First-principles data

gaseous Te(NH2)(NEtMe)⁻, doublet, anion of: amido(ethylmethylamido)tellurium / ωB97X-D3(BJ) / zero-point vibrational energy (ZPVE) 3.623 eV
aqueous etch step in which H$_{3}$PO$_{4}$ breaks the Si-O bond of the Al-silicate cluster Si(OH)$_{3}$-OAl(OH)$_{2}$(H$_{2}$O), 3 further explicit waters, etchant at 1 mol/L, associative path / LC-ωPBE-D3(BJ)/SMD//B3LYP-D4 (remark: this method missed its lab check; the metal has fewer neighbors than in many solids, so may react far more easily than its film; the metal may hold too few waters; forms with a further bridge, which can be much lower, were left out) / activation free energy at 25 °C (largest rise from the reactants or any earlier minimum) 52.3 kJ/mol / log10 of the Eyring rate constant per bond (s⁻¹) at 25 °C and 1 M etchant 3.6
SiO$_{2}$(101) (α-cristobalite, 4.9 single silanols/nm²), band of the antisymmetric N-C stretch of CH3 bonded to N (mixed with the rock of CH3 bonded to N; skeletal bend at Si bonded to two C, N and O; one mode per cell) at the reacting site after the step O-H* + SiMe2(NMe2)2 → O-SiMe2(NMe2)* + HNMe2, 1.6 nm² cell / rev-vdW-DF2 (remark: the product may have lower forms) / mean internuclear distance r of the bonds taking part in the stretch 1.474 Å
(100)-oriented δ-ZnCl$_{2}$ surface, reaction Zn* + THF(g) → Zn(THF)* at a top Zn atom (originally bonded to 4 Cl), 1.82 nm² cell / RPBE//r²SCAN+rVV10 (remark: not checked against measurements) / reaction energy of the ligand's uptake 0.18 eV
a-In–Ga–Zn–O with cation ratio In:Ga:Zn = 3:1:1, In atom (bonded to 5 O; 3.58 Å from the defect) at an O vacancy holding one H (charge -1; as H on metal; the missing O was bonded to 3 In; nearest metals In at 1.8 Å, In at 1.9 Å, In at 2.1 Å, Ga at 3.5 Å and In at 3.7 Å) / LAK on r²SCAN geometries (remark: such values missed their lab check, which had only other elements; a learned potential made the glass; it may ionize in a larger cell; metals trap two of the electrons, and in HSE06 such forms are almost never as stable as charge +1) / ¹¹⁵In nuclear quadrupole coupling constant (C_Q) 371 MHz
gas-phase electron-impact dissociative ionization O$_{2}$CH + e⁻ → O⁺ + HCO + 2e⁻, parent molecule: the neutral radical of the formato ligand / PBE0-D3(BJ)//ωB97X-D3(BJ) (remark: not checked against measurements) / thermodynamic energy threshold E$_{thr}$ at 0 K 18.23 eV
polar orthorhombic (Pca21) ZrO2 with Mn on 6.25% of the cation sites and compensating vacancies on 3.12% of the O sites, stress-free, one quasi-random Zr30Mn2O62 cell / r²SCAN+rVV10 (remark: not checked against measurements) / calculated energy band gap (counting any defect levels) 2.0 eV
tin-doped Hf$_{0.5}$Zr$_{0.5}$O$_{2}$ in the polar Pca2_1 phase, Sn on 6.25% of cation sites, stress-free, one quasi-random Hf15Zr15Sn2O64 cell, single domain, axis 1 the long one and 3 along the polarization as counted from fluorite / r2SCAN (remark: not checked against measurements) / elastic constant C$_{11}$ 313 GPa / elastic constant C$_{22}$ 391 GPa / elastic constant C$_{33}$ 381 GPa / elastic constant C$_{23}$ 120 GPa / elastic constant C$_{13}$ 78 GPa / elastic constant C$_{12}$ 118 GPa
gaseous Bi(NMe2) / ωB97M(2)//PBE0-D3(BJ) (remark: a ground state's spin is unsure) / E(BS singlet) − E(triplet) 11.6 kJ/mol
the gas-phase dissociative ionization e⁻ + Te(tBu)2 → Te(tBu)⁺ + tBu + 2 e⁻ / CCSD(T)//ωB97X-D3(BJ) (remark: not checked against measurements) / thermodynamic energy threshold E$_{thr}$ at 0 K 9.96 eV
Mg2Au (Pnma), r2SCAN structure, axes b < a < c / r²SCAN + SOC + Boltzmann transport with a constant relaxation time (remark: the same calculation in r2SCAN missed its lab check on Hall coefficients for a constant mean free path; a component's sign depends on the scattering that is assumed) / normal Hall coefficient at 295 K (low field along a, negative for n-type conduction) 0.506 ×10⁻¹⁰ m³/C / ordinary Hall coefficient R$_{0}$ at 295 K in a weak field parallel to b (negative for electron-like carriers) 0.491 ×10⁻¹⁰ m³/C / low-field ordinary Hall coefficient R$_{H}$ at 295 K for B ∥ c 1.31 ×10⁻¹⁰ m³/C / direction-averaged ordinary low-field Hall coefficient R$_{H}$ at 295 K (negative for electrons) 0.769 ×10⁻¹⁰ m³/C
Al:ZrO$_{2}$ in the antipolar Pbca phase, 6.25 cation% Al, with compensating V_O on 1.56% of O sites, clamped to the polar phase's (111) plane at -1% biaxial strain, in its own lowest orientation, one quasi-random Zr30Al2O63 cell / PBEsol (remark: not checked against measurements) / min(a$_{pc}$, b$_{pc}$, c$_{pc}$) 5.017 Å / intermediate pseudocubic lattice constant 5.055 Å / long-axis lattice parameter of the pseudocubic cell 5.200 Å
Cl on O's site in amorphous InGaZnO4 of low density (5.53 g/cm³), at an O site originally bonded to Ga at 1.86 Å, Zn at 1.94 Å, In at 2.32 Å, In at 2.40 Å, Fermi level at the conduction band minimum, against ½Cl2 and ½O2 / DD-PBE0 (remark: a learned potential made the glass; not checked against measurements; one site in one model; the ion has left its site, so it's more like an interstitial near a neutral vacancy; includes a lasting rearrangement of the glass) / E$_{form}$, charge state -1 2.13 eV
180°-twisted PtS$_{2}$ bilayer with AbC AcB stacking, at +2% biaxial strain, sites lettered from the bottom, anions in capitals / rev-vdW-DF2 (remark: not checked against measurements) / change in electrostatic potential from the bottom vacuum to the top vacuum 105.1 mV / wavenumber of the rigid-layer shear mode 20.7 cm⁻¹ / interlayer breathing mode frequency in the rigid-layer approximation 31.9 cm⁻¹ / site-averaged interlayer electrostatic potential difference φ$_{upper}$ − φ$_{lower}$ 96.9 mV
SiH$_{3}$N(CH$_{3}$)$_{2}$(ads) → N(CH$_{3}$)$_{2}$(ads) + SiH$_{3}$(ads) on NbSi$_{2}$(10-12) with Si termination / rev-vdW-DF2 (remark: the saddle has no imaginary mode on a rigid slab; it probably has a faster way to split) / stretched N-Si bond length in the TS geometry (bond breaking) 2.53 Å / Q$_{ads}$^TS (Bader, net) -1.02 e / zero-point vibrational energy correction to the forward reaction barrier -0.07 eV
additional Cl atom in a-Ti$_{35}$Si$_{22}$N$_{43}$, mean over cells, without zero-point energy / RPBE on rescaled r²SCAN geometries (remark: not checked against measurements; a most stable site has a host atom moved to another place, and a lower one may have been missed; the glass itself settled at a site, which makes this unsure; the chain of hops may not join up in DFT; for H in metallic glasses such barriers are mostly above the measured ones; a learned potential made the glass) / E$_{a}$ for diffusion 3.45 eV
Au (Fm-3m), self-supporting film (orientation (100), thickness 0.41 nm), 2 atomic layers / r2SCAN / DOS at E$_{F}$ 0.319 states/(eV atom)
V_O defect in the vicinity of the polar-face 4H-SiC/nitrided SiO$_{2}$ interface, 2.3 Å into the amorphous SiO2 from interface 2, the C face, (000-1), of 4H-SiC against nitrided SiO2, at a site bonded to 2 Si / HSE06 (remark: one site in one model) / net magnetic moment (spin only) in charge state 0 0.00 μB / closest Si–Si distance across the vacancy at charge 0 2.47 Å
the aqueous equilibrium [Ag(H2O)5]⁺ + C2H3O2⁻ ⇌ [Ag(C2H3O2)(H2O)2] + 3 H2O, ligand, in any protonation state: acetate / ωB97M-V/C-PCM//B3LYP-D4 with no outer waters (remark: the same calculation in ωB97M-V/SMD missed its lab check; a structure keeps a stray imaginary mode) / common logarithm of the equilibrium binding constant at 25 °C 6.2
rhombohedral LaAlO$_{3}$ (R-3c), titanium in an interstitial position ($\mathrm{Ti_{i}}$) / r²SCAN with HSE06 band edges (remark: a lower state may be missing; a further charge may be stable) / lowest value of q among the stable charge states 0.00 e
gaseous ZnCl(hfac)⁻, doublet, anion of: chloro(hexafluoroacetylacetonato)zinc / ωB97X-D3(BJ) / Hirshfeld atomic charge of Zn 0.54 e / Hirshfeld atomic charge of Cl -0.41 e / Hirshfeld charge on the hexafluoroacetylacetonato ligand -1.13 e / Hirshfeld spin population on the Zn atom 0.01 / Hirshfeld spin population on the Cl atom 0.00 / Hirshfeld spin population on the hexafluoroacetylacetonato ligand 0.99
a Si dangling bond (backed by two N and one O) near the interface of Si2N2O on Si(001), 3.5 Å into the amorphous Si2N2O from interface 1, total charge 0, reaction: Si• + H2 → Si-H + H / r²SCAN+rVV10 (remark: one path at one site in one model; not checked against measurements) / forward energy barrier 0.24 eV / energy of the transition state relative to the final state 0.09 eV / energy of the final state relative to the initial state 0.15 eV
4H-SiC (P63mc), Co on Si's site, 4H polytype, hexagonal (h) Si site, charge +1, no free-carrier scattering, 1e20 defects/cm³ / r²SCAN + T-matrix and Boltzmann transport (remark: this method missed its lab check on dopants that give free carriers) / average phonon-defect relaxation rate 1/τ at 2 THz, mass mismatch only 0.094 ns⁻¹ / average phonon-defect relaxation rate 1/τ at 3 THz, mass mismatch only 0.56 ns⁻¹ / average phonon-defect relaxation rate 1/τ at 4 THz, mass mismatch only 2.3 ns⁻¹ / average phonon-defect relaxation rate 1/τ at 6 THz, mass mismatch only 30 ns⁻¹ / average phonon-defect relaxation rate 1/τ at 8 THz, mass mismatch only 120 ns⁻¹ / average phonon-defect relaxation rate 1/τ at 12 THz, mass mismatch only 49 ns⁻¹
ZnO:Ca (P63mc, [Ca] = 1.2×10²¹ cm⁻³, 2.78% of Zn sites), periodic array of neutral dopants, at the undoped r2SCAN lattice, site symmetry 3m / r2SCAN (remark: not checked against measurements) / mean Ca nearest-neighbour bond length 2.186 Å / distance from Ca to its closest neighboring atom 2.177 Å / d$_{max}$(Ca–NN) 2.211 Å / distance of Ca from the ideal lattice position 0.03 Å / ⟨d$_{NN}$⟩ of the replaced atom in the pure host 1.973 Å